## C4H2N2O2STl2 (space group P21/c)
r2SCAN+rVV10 results
conduction-band effective mass: 0.93 m_e

## Ba$_2$HfTiO$_6$ (barium hafnium titanium oxide) (space group #225)
r2SCAN results
conduction-band effective mass: 0.82 m_e

## Ba$_2$DyNpO$_6$ (barium dysprosium neptunium oxide) (space group #12)
r2SCAN results
conduction-band effective mass: 16.00 m_e

## KPdCl$_2$F (space group #123)
r2SCAN results
conduction-band effective mass: 0.88 m_e

## MnZrS$_4$ (manganese zirconium sulfide) (space group #10)
r2SCAN+rVV10 results
conduction-band effective mass: 1.10 m_e

## NdCu3Fe4O12 (space group Im-3)
r2SCAN+U results
conduction-band effective mass: 15.00 m_e

## Li$_3$CmTe$_3$ (space group #148)
r2SCAN+rVV10 results
conduction-band effective mass: 21.00 m_e

## Ge$_2$P$_2$Se$_6$ (space group #7)
r2SCAN+rVV10 results
conduction-band effective mass: 0.65 m_e

## cubic RbCdF$_3$ (space group #221)
r2SCAN results
conduction-band effective mass: 0.45 m_e

## Ag$_2$BiF$_6$ (silver bismuth fluoride) (space group #12)
r2SCAN results
conduction-band effective mass: 9.40 m_e

## SrIn$_2$Si$_2$O$_8$ (space group #14)
r2SCAN results
conduction-band effective mass: 0.48 m_e

## PbGaBrCl4 (space group C2/m)
r2SCAN+rVV10 results
conduction-band effective mass: 0.77 m_e

## AlCrSe$_3$ (aluminum chromium selenide) (space group #62)
r2SCAN results
conduction-band effective mass: 1.70 m_e

## TlOCl (space group Pmmn)
r2SCAN+rVV10 results
conduction-band effective mass: 0.28 m_e

## Rb$_2$SrCdP$_2$ (rubidium strontium cadmium phosphide) (space group #26)
r2SCAN+rVV10 results
conduction-band effective mass: 0.21 m_e

## VN$_2$F$_4$ (space group #10)
r2SCAN+U+rVV10 results
conduction-band effective mass: 40.00 m_e

## Sr$_3$P$_2$ (strontium phosphide) (space group #206)
r2SCAN+rVV10 results
conduction-band effective mass: 0.29 m_e

## Lu$_5$Ru$_2$O$_{12}$ (lutetium ruthenium oxide) (space group #12)
r2SCAN results
conduction-band effective mass: 11.00 m_e

## C$_6$H$_4$O$_2$N$_2$ (space group #2)
r2SCAN+rVV10 results
conduction-band effective mass: 3.30 m_e

## Ca8PtN4 (space group F-43m)
r2SCAN results
conduction-band effective mass: 1.80 m_e

## LiMnO$_4$·3H$_2$O (space group #186)
r2SCAN+rVV10 results
conduction-band effective mass: 16.00 m_e

## In2TeSe4 (space group I4/m)
r2SCAN+rVV10 results
conduction-band effective mass: 0.24 m_e

## K$_2$NpSnS$_4$ (potassium neptunium tin sulfide) (space group #10)
r2SCAN+rVV10 results
conduction-band effective mass: 7.30 m_e

## Na$_8$CmSi$_6$O$_{18}$ (space group #166)
r2SCAN results
conduction-band effective mass: 3.60 m_e